Calculated properties

compound, space group, case, functional, remark, result
(112̄0) InSnBi surface, "P3m1, #156", thickness t = 8.5 Å, r²SCAN+SOC, doubtful, electronic density of states near the Fermi level (within about 0.2 eV) 0.474 states/eV per atom
(101̄0) Y₂Pd₆Sb₃ surface, "P6̄2m, #189", thickness t = 13.1 Å, TM, -, electronic density of states near the Fermi level (within about 0.2 eV) 0.472 states/eV per atom
Ti2BN, Cmcm, "(100) surface, 4.7 Å film", DFT-LDA, -, electronic density of states near the Fermi level (within about 0.2 eV) 0.737 states/eV per atom
Nb₂VAu, "P4/mmm, #123", -, HSE06 hybrid DFT, -, electronic density of states near the Fermi level (within about 0.2 eV) 0.686 states/eV per atom; mean magnitude of the group velocity on the Fermi surface 4.676 10⁵ m/s
Hf2NiCu3Al2, P3m1, "(11-20) surface, 8.3 Å film", HSE06 hybrid DFT, -, electronic density of states near the Fermi level (within about 0.2 eV) 0.541 states/eV per atom
(110) Au₂AgZn surface, "P4/mmm, #123", thickness t = 8.3 Å, HSE12s, doubtful, electronic density of states near the Fermi level (within about 0.2 eV) 0.260 states/eV per atom
Ta₃Mo₄, "R3̄m, #166", -, r2SCAN meta-GGA, -, electronic density of states near the Fermi level (within about 0.2 eV) 0.460 states/eV per atom
(100) Nb₄WSi₃ surface, "I4/mcm, #140", thickness t = 9.9 Å, r2SCAN meta-GGA, -, electronic density of states near the Fermi level (within about 0.2 eV) 0.690 states/eV per atom
(110) CaYAuSn surface, "F4̄3m, #216", thickness t = 12.9 Å, DFT (PBEsol), -, electronic density of states near the Fermi level (within about 0.2 eV) 0.405 states/eV per atom
VNi₂Ge, -, "(010)-cut slab, ca. 8 Å thick, in the ordered crystal's own setting, outermost Ni sites occupied by Pd", SOGGA, -, electronic density of states near the Fermi level (within about 0.2 eV) 0.765 states/eV per atom
Pd2Au5Ag2, -, "(001) film, about 8 Å thick (on the ordered crystal's own axes), with Zn for the outermost Au", DFT (PBEsol), -, electronic density of states near the Fermi level (within about 0.2 eV) 0.352 states/eV per atom
(100) U₂Pd₂In surface, "P4/mbm, #127", thickness t = 11.2 Å, DFT (PBEsol), -, electronic density of states near the Fermi level (within about 0.2 eV) 2.818 states/eV per atom; spin polarisation near the Fermi level 73.17 %; maximum local spin moment 2.580 μ_B
(110) V₅WRu₄ surface, "P4/mmm, #123", thickness t = 6.3 Å, r²SCAN+SOC, -, electronic density of states near the Fermi level (within about 0.2 eV) 0.892 states/eV per atom
(100) LaNbPO surface, "P4/nmm, #129", thickness t = 8.0 Å, HISS, -, electronic density of states near the Fermi level (within about 0.2 eV) 0.395 states/eV per atom
(110) LaYInGa surface, "F4̄3m, #216", thickness t = 7.9 Å, optB88-vdW, -, electronic density of states near the Fermi level (within about 0.2 eV) 1.259 states/eV per atom
Mg3AgCu2, P4/mmm, -, TASK, -, electronic density of states near the Fermi level (within about 0.2 eV) 0.286 states/eV per atom
(010) La₃RuTe surface, "C2/m, #12", thickness t = 8.6 Å, N12, -, electronic density of states near the Fermi level (within about 0.2 eV) 0.851 states/eV per atom
Mn₂Rh₃Ge, -, "(010)-cut slab, ca. 13 Å thick, in the ordered crystal's own setting, outermost Mn sites occupied by Fe", HSEsol, -, electronic density of states near the Fermi level (within about 0.2 eV) 0.203 states/eV per atom; spin polarisation near the Fermi level 26.43 %; maximum local spin moment 4.172 μ_B
(010) CrRu₅ surface, "Cm, #8", thickness t = 8.0 Å, HSE06 hybrid DFT, -, electronic density of states near the Fermi level (within about 0.2 eV) 0.766 states/eV per atom
(001) LaNiAu₂ surface, "Cmcm, #63", thickness t = 3.7 Å, HSE06 hybrid DFT, -, electronic density of states near the Fermi level (within about 0.2 eV) 0.508 states/eV per atom
(101̄0) CaPd₂Sn surface, "P6₃/mmc, #194", thickness t = 3.9 Å, r²SCAN+D3(BJ)-ATM, doubtful, electronic density of states near the Fermi level (within about 0.2 eV) 0.586 states/eV per atom
Pd₂Au₄In₃, -, "(001)-cut slab, ~8 Å thick, indexed on the ordered crystal's axes", HSE06 hybrid DFT, -, electronic density of states near the Fermi level (within about 0.2 eV) 0.283 states/eV per atom
(101) Mg₂NbPd₃ surface, "P4/mmm, #123", thickness t = 14.1 Å, optB86b-vdW, -, electronic density of states near the Fermi level (within about 0.2 eV) 0.556 states/eV per atom
Co (cobalt metal), "R3̄m, #166", "(0001) facet, thickness t = 14.7 Å", DFT (PBEsol), -, electronic density of states near the Fermi level (within about 0.2 eV) 1.023 states/eV per atom; maximum local spin moment 1.912 μ_B
Mg₂LaSnGe, "I4mm, #107", -, HSE06 hybrid DFT, -, electronic density of states near the Fermi level (within about 0.2 eV) 0.383 states/eV per atom
(101̄0) Fe₅Sn surface, "P3̄m1, #164", thickness t = 7.1 Å, HISS, -, electronic density of states near the Fermi level (within about 0.2 eV) 0.209 states/eV per atom; spin polarisation near the Fermi level -3.78 %; maximum local spin moment 3.100 μ_B
(100) Mg₂Zn₂Al surface, "P4/mbm, #127", thickness t = 6.6 Å, r2SCAN meta-GGA, doubtful, electronic density of states near the Fermi level (within about 0.2 eV) 0.393 states/eV per atom
TiAg₂, "P6/mmm, #191", -, r2SCAN meta-GGA, -, electronic density of states near the Fermi level (within about 0.2 eV) 0.796 states/eV per atom; mean magnitude of the group velocity on the Fermi surface 4.042 10⁵ m/s
Pt7Ga2Sn, I4/mmm, "(100) surface, 6.1 Å film", LDA (VWN), -, electronic density of states near the Fermi level (within about 0.2 eV) 0.591 states/eV per atom
LaPtGa2, Cmcm, "(100) surface, 8.7 Å film", HSE06 hybrid DFT, -, electronic density of states near the Fermi level (within about 0.2 eV) 0.516 states/eV per atom
(101̄0) Hf₆CuTe₂ surface, "P6̄2m, #189", thickness t = 6.5 Å, r2SCAN meta-GGA, -, electronic density of states near the Fermi level (within about 0.2 eV) 1.283 states/eV per atom
(112̄0) YZrN₂ surface, "R3̄m, #166", thickness t = 13.2 Å, DFT-LDA, -, electronic density of states near the Fermi level (within about 0.2 eV) 0.277 states/eV per atom